ferrite (iron), (001) slab, 11.3 Å film by GGA-PBE → spin polarization near the Fermi level -10.21 %, largest on-site spin moment 2.952 Bohr magnetons
orthorhombic Fe-Co compound Fe3Co (Cmmm), (010) slab, 4.0 Å film by GGA-PBEsol → spin polarization near the Fermi level -50.22 %, largest on-site spin moment 2.648 Bohr magnetons
tetragonal Ru-Pt-Co-Al compound RuPtCoAl3 (P4mm), gold atom occupying a ruthenium lattice site (Au_{Ru}), 1 in 4 by GGA-PBEsol (remark: doubtful: the average over energy may be far from the value at the Fermi level itself, and can even change the other way) → spin polarization near the Fermi level 2.82 %
CoAgAl2 (P4/mmm), (110) surface, 6.1 Å film by DFT-LDA (remark: doubtful) → spin polarization near the Fermi level -10.36 %
L12 Fe3Pt (Pm-3m), (111) surface, 8.5 Å film by GGA-PBEsol → spin polarization near the Fermi level -60.18 %, largest on-site spin moment 2.782 Bohr magnetons
hexagonal Mn-Ir-Al compound Mn3Ir2Al3 (P-6m2), zinc atom occupying an aluminum lattice site (Zn_{Al}) (9-fold site), 16.7% Zn by optB88-vdW (remark: doubtful: the average over energy may be far from the value at the Fermi level itself, and can even change the other way) → spin polarization near the Fermi level -15.84 %
Ni-Fe compound Ni3Fe, (111)-cut slab, about 8 Å thick by revPBE (remark: doubtful) → spin polarization near the Fermi level -67.36 %
L11 NiCu (R-3m), gold atom occupying a copper lattice site (Au_{Cu}), 6.25% Au by GGA-PBEsol (remark: doubtful) → spin polarization near the Fermi level -6.52 %, total spin moment per cell 1.061 Bohr magnetons, largest on-site spin moment 0.073 Bohr magnetons
Fe2CoAu (Pmmm), (110) surface, 8.7 Å film by GGA-PBE (remark: doubtful) → spin polarization near the Fermi level -74.80 %
Fe5Co3 (Im-3m), neutral Co vacancy, 32-atom cell by GGA-PBEsol → spin polarization near the Fermi level -32.85 %, total spin moment per cell 70.89 Bohr magnetons, largest on-site spin moment 2.699 Bohr magnetons
monoclinic Ni-Fe compound NiFe (C2), (100) slab, 6.0 Å film by r²SCAN (remark: doubtful) → spin polarization near the Fermi level -70.34 %
hexagonal Fe-Co compound FeCo5 (P-6m2), (11-20) slab, 6.1 Å film by r²SCAN (remark: doubtful) → spin polarization near the Fermi level -65.60 %
CoAl (P-6m2), (11-20) surface, 8.1 Å film by DFT-LDA (remark: doubtful) → spin polarization near the Fermi level -34.19 %
full-Heusler Co2FeAl by GGA-PBEsol (remark: doubtful: the average over energy may be far from the value at the Fermi level itself, and can even change the other way) → spin polarization near the Fermi level -4.14 %
β-titanium(III) chloride (P63/mcm), neutral titanium interstitial (Ti_{i}), 24-atom cell by PBE+D3(BJ) (remark: doubtful) → spin polarization near the Fermi level 61.11 %
trigonal Pd-Ni compound PdNi2 (P-3m1), (10-10) slab, 9.1 Å film by GGA-PBE → spin polarization near the Fermi level -76.68 %
Ni7Au (Fm-3m), Co substituting for Au, 1 in 4 by r²SCAN (remark: doubtful) → spin polarization near the Fermi level -76.26 %, total spin moment per cell 22.87 Bohr magnetons
tetragonal NiIrGe (nickel iridium germanide) (P4/nmm), cobalt atom occupying a nickel lattice site (Co_{Ni}), 25% Co by vdW-DF2 → spin polarization near the Fermi level -13.56 %, total spin moment per cell 1.692 Bohr magnetons, largest on-site spin moment 1.012 Bohr magnetons
B2 HfCo by GGA-PBEsol (remark: doubtful) → spin polarization near the Fermi level -11.39 %
Heusler TiFe2Sn (Fm-3m), cobalt atom occupying an iron lattice site (Co_{Fe}), 25% Co by GGA-PBE (remark: doubtful: the average over energy may be far from the value at the Fermi level itself, and can even change the other way) → spin polarization near the Fermi level 28.88 %
Mn3Sn (P63/mmc), (0001) surface, 4.2 Å film by GGA-PBEsol (remark: doubtful) → spin polarization near the Fermi level 13.38 %, largest on-site spin moment 2.685 Bohr magnetons
tetragonal iron(II) telluride, atomically thin sheet, 1 layer by rev-vdW-DF2 → spin polarization near the Fermi level -3.95 %, largest on-site spin moment 1.843 Bohr magnetons
orthorhombic Mn-Fe-Sn compound Mn2FeSn (Ama2), (100) slab, 4.3 Å film by GGA-PBE → spin polarization near the Fermi level -50.30 %, largest on-site spin moment 3.432 Bohr magnetons
Pt-Au-Cu compound Pt3Au2Cu, (100)-cut slab, about 9 Å thick (on the ordered crystal's own axes), with Ni for the outermost Au by GGA-PBEsol → spin polarization near the Fermi level -49.75 %, largest on-site spin moment 0.913 Bohr magnetons